A pair made of substitutional Mg on the Ga site and a H interstitial in gallium(III) arsenide (GaAs) (lowest formation energy configuration for each q) was studied in DD-r2SCAN (remark: the pair may not be bound), where its lowest principal value of the defect elastic dipole, q = -2, Fermi energy at the valence-band maximum (expansion positive) equals 2.0 eV, its middle eigenvalue of the elastic dipole tensor, charge state -2, E_F at the valence band maximum (positive for lattice expansion) equals 6.1 eV and its largest principal elastic dipole component, q = -2, Fermi level referenced to and set at the VBM (positive sign for lattice dilation) equals 6.4 eV.
Within HSE, a pair made of substitutional Hf on the Al site and substitutional N on the O site in alpha-aluminium oxide (lowest formation energy configuration for each q) (remark: not checked against measurements) is found to have a lowest principal elastic dipole moment at charge 0 (positive sign: defect expands the lattice) of 16.9 eV, a second-largest principal component of the elastic dipole tensor for charge state 0 (positive if the defect expands the lattice) of 20.6 eV and a maximum eigenvalue of the elastic dipole tensor P_ij for q = 0 (positive = expansive) of 22.2 eV.
Within HSE, Al on Si's site next to Au on Si's site in diamond cubic Si (Fd-3m) (in its lowest form at each charge) is found to have a lowest principal value of the defect elastic dipole, q = -1, Fermi energy at the valence-band maximum (expansion positive) of -4.6 eV, a middle eigenvalue of the elastic dipole tensor, charge state -1, E_F at the valence band maximum (positive for lattice expansion) of 4.6 eV and a largest principal elastic dipole component, q = -1, Fermi level referenced to and set at the VBM (positive sign for lattice dilation) of 13.0 eV.
Within HSE, a pair made of substitutional N on the C site and substitutional P on the C site in 4H-carborundum (lowest formation energy configuration for each q) (remark: not checked against measurements) is found to have a lowest principal elastic dipole moment at charge 0 (positive sign: defect expands the lattice) of 12.0 eV, a second-largest principal component of the elastic dipole tensor for charge state 0 (positive if the defect expands the lattice) of 13.9 eV and a maximum eigenvalue of the elastic dipole tensor P_ij for q = 0 (positive = expansive) of 19.9 eV.
Within HSEsol, Lu on Hf's site next to Sn on Hf's site in monoclinic HfO2 (P21/c) (in its lowest form at each charge) (remark: not checked against measurements) is found to have a lowest principal value of the defect elastic dipole, q = -1, Fermi energy at the valence-band maximum (expansion positive) of 3.4 eV, a middle eigenvalue of the elastic dipole tensor, charge state -1, E_F at the valence band maximum (positive for lattice expansion) of 7.0 eV and a largest principal elastic dipole component, q = -1, Fermi level referenced to and set at the VBM (positive sign for lattice dilation) of 13.4 eV.
Within DD-r2SCAN, Ti on Mg's site next to a vacancy of O in MgO (Fm-3m) (in its lowest form at each charge) (remark: the supercell may bias an open shell's anisotropy; not checked against measurements) is found to have a lowest principal value of the defect elastic dipole, q = +1, Fermi energy at the valence-band maximum (expansion positive) of 2.4 eV, a middle eigenvalue of the elastic dipole tensor, charge state +1, E_F at the valence band maximum (positive for lattice expansion) of 4.5 eV and a largest principal elastic dipole component, q = +1, Fermi level referenced to and set at the VBM (positive sign for lattice dilation) of 4.9 eV.
Within HSE, a pair made of substitutional N on the O site and substitutional Y on the Zr site in m-zirconium oxide (lowest formation energy configuration for each q) (remark: not checked against measurements) is found to have a lowest principal value of the defect elastic dipole, q = +4, Fermi energy at the valence-band maximum (expansion positive) of 12.6 eV, a middle eigenvalue of the elastic dipole tensor, charge state +4, E_F at the valence band maximum (positive for lattice expansion) of 25.3 eV and a largest principal elastic dipole component, q = +4, Fermi level referenced to and set at the VBM (positive sign for lattice dilation) of 29.9 eV.
A Sn interstitial in cubic boron monoarsenide (F-43m) (lowest-energy structure on the migration pathway) was studied in r²SCAN (remark: not checked against measurements), where its lowest principal elastic dipole moment at charge 0 (positive sign: defect expands the lattice) equals 22.2 eV, its second-largest principal component of the elastic dipole tensor for charge state 0 (positive if the defect expands the lattice) equals 31.7 eV and its maximum eigenvalue of the elastic dipole tensor P_ij for q = 0 (positive = expansive) equals 50.3 eV.
A pair made of substitutional In on the Ga site and a Be interstitial in gallium(III) nitride (GaN) (lowest formation energy configuration for each q) was studied in r²SCAN (remark: not checked against measurements), where its lowest principal value of the defect elastic dipole, q = +2, Fermi energy at the valence-band maximum (expansion positive) equals 17.4 eV, its middle eigenvalue of the elastic dipole tensor, charge state +2, E_F at the valence band maximum (positive for lattice expansion) equals 17.8 eV and its largest principal elastic dipole component, q = +2, Fermi level referenced to and set at the VBM (positive sign for lattice dilation) equals 19.4 eV.
Within GGA-PBEsol, a B interstitial in gallium(III) phosphide (GaP) (lowest-energy structure on the migration pathway) (remark: a rival form or path lies close; not checked against measurements) is found to have a lowest principal value of the defect elastic dipole, q = -1, Fermi energy at the valence-band maximum (expansion positive) of -3.6 eV, a middle eigenvalue of the elastic dipole tensor, charge state -1, E_F at the valence band maximum (positive for lattice expansion) of 0.5 eV and a largest principal elastic dipole component, q = -1, Fermi level referenced to and set at the VBM (positive sign for lattice dilation) of 16.1 eV.
A pair made of substitutional Ge on the Si site and a Si vacancy in quartz (silicon dioxide) (P3221) (lowest formation energy configuration for each q) was studied in DD-r2SCAN (remark: depends on the cell's size; not checked against measurements), where its lowest principal elastic dipole moment at charge 0 (positive sign: defect expands the lattice) equals -21.3 eV, its second-largest principal component of the elastic dipole tensor for charge state 0 (positive if the defect expands the lattice) equals 3.9 eV and its maximum eigenvalue of the elastic dipole tensor P_ij for q = 0 (positive = expansive) equals 11.4 eV.
Within HSE, a pair made of substitutional Fe on the Ga site and substitutional Li on the Ga site in monoclinic gallia (lowest formation energy configuration for each q) (remark: the supercell may bias an open shell's anisotropy; not checked against measurements) is found to have a lowest principal value of the defect elastic dipole, q = -2, Fermi energy at the valence-band maximum (expansion positive) of 5.8 eV, a middle eigenvalue of the elastic dipole tensor, charge state -2, E_F at the valence band maximum (positive for lattice expansion) of 6.1 eV and a largest principal elastic dipole component, q = -2, Fermi level referenced to and set at the VBM (positive sign for lattice dilation) of 7.0 eV.